Compound; Theory; Result
AgInS2(101) on a Mg2Si(110) substrate; r2SCAN+rVV10 with HSE06 band edges; "valence band offset ΔE_v (positive if lower in Mg2Si) -1.33 eV; conduction band offset ΔE_c (positive if lower in Mg2Si) -0.41 eV"
Bi4Si3O12(110) covered by LaMg2(110); r2SCAN+rVV10; "shortest interfacial contact distance 1.90 angstrom; dipole potential step across the interface -0.67 eV"